First-principles data

Compound	Space group	experiment	Functional	Result
Sn2GeTe3	Cmc21	-	r2SCAN+rVV10	D<sub>calc</sub> 6.17 g cm⁻³; energy above the convex hull of competing phases 37 meV/atom; cohesive energy E<sub>c</sub> 3.26 eV per atom
Sn<sub>3</sub>W<sub>2</sub>O<sub>9</sub>	P6<sub>3</sub>/m	-	DFT-r2SCAN	D<sub>calc</sub> 6.08 g cm⁻³; energy above the convex hull of competing phases 28 meV/atom; cohesive energy E<sub>c</sub> 5.57 eV per atom
ordered CdSb<sub>0.75</sub>As<sub>0.25</sub>	Pc	-	r2SCAN+rVV10	D<sub>calc</sub> 6.73 g cm⁻³; energy above the convex hull of competing phases 5 meV/atom; cohesive energy E<sub>c</sub> 2.19 eV per atom
chalcopyrite MgSiP<sub>2</sub>	-	density 2.29 g/cm³ (chalcopyrite, from lattice constants)	DFT-r2SCAN	D<sub>calc</sub> 2.28 g cm⁻³; energy above the convex hull of competing phases -76 meV/atom; cohesive energy E<sub>c</sub> 3.82 eV per atom
Sb<sub>3</sub>O<sub>5</sub>F<sub>4</sub>	C2/c	-	r2SCAN+rVV10	D<sub>calc</sub> 5.43 g cm⁻³; energy above the convex hull of competing phases 122 meV/atom; cohesive energy E<sub>c</sub> 3.97 eV per atom; total density of states (TDOS) at E<sub>F</sub> 0.11 per eV per atom
DyGaAl	P6<sub>3</sub>/mmc	-	DFT-r2SCAN	D<sub>calc</sub> 7.04 g cm⁻³; energy above the convex hull of competing phases 25 meV/atom; total density of states (TDOS) at E<sub>F</sub> 0.35 per eV per atom
RaZrS<sub>3</sub>	Pnma	-	r2SCAN+rVV10	D<sub>calc</sub> 5.38 g cm⁻³; energy above the convex hull of competing phases -17 meV/atom; cohesive energy E<sub>c</sub> 5.51 eV per atom
ScCuAl<sub>4</sub>	I4/mmm	-	DFT-r2SCAN	D<sub>calc</sub> 3.82 g cm⁻³; energy above the convex hull of competing phases 34 meV/atom; cohesive energy E<sub>c</sub> 4.10 eV per atom; total density of states (TDOS) at E<sub>F</sub> 0.28 per eV per atom
LuNbO<sub>3</sub>	Amm2	-	r2SCAN+rVV10	D<sub>calc</sub> 8.63 g cm⁻³; energy above the convex hull of competing phases -46 meV/atom; cohesive energy E<sub>c</sub> 7.29 eV per atom
K1 O6 Sb1 Ti2	Pma2	-	DFT-r2SCAN	D<sub>calc</sub> 4.47 g cm⁻³; energy above the convex hull of competing phases 58 meV/atom; cohesive energy E<sub>c</sub> 5.62 eV per atom
LiSr<sub>2</sub>AlSn<sub>2</sub>	Ibam	-	DFT-PBEsol	D<sub>calc</sub> 4.51 g cm⁻³; energy above the convex hull of competing phases -25 meV/atom; total density of states (TDOS) at E<sub>F</sub> 0.20 per eV per atom
Tl<sub>2</sub>ZnSiTe<sub>4</sub>	I-42m	-	r2SCAN+rVV10	D<sub>calc</sub> 6.95 g cm⁻³; energy above the convex hull of competing phases -12 meV/atom; cohesive energy E<sub>c</sub> 3.00 eV per atom